Simulation summary

## a-InGaZnO4 (cooling rate 270 K/ps), Zn atom (neighbours O at 1.87, 1.90, 1.96 and 2.12 Å; H at 1.79 Å; nearest metal In at 3.06 Å; 1.79 Å from the defect) at interstitial H (charge 0; as H on metal; nearest metals Zn at 1.8 Å, In at 2.1 Å, In at 2.7 Å, Ga at 3.2 Å and In at 3.5 Å)
LAK on r2SCAN geometries results
remark: a learned potential made the glass; the structure isn't a minimum in HSE06; this form is never the stable one in HSE06
spin-up minus spin-down s-electron count in the atomic PAW sphere: -0.014 electrons
p-orbital spin population in the atom's PAW sphere: -0.012 electrons
d component of the site-projected spin magnetisation (PAW sphere): 0.108 electrons